SiO2 in Fd-3m, +1.2% uniaxial strain along [001] | PBEsol | energy relative to the unstrained cell: 0.575 meV/atom | uniaxial stress, positive in tension: 0.997 GPa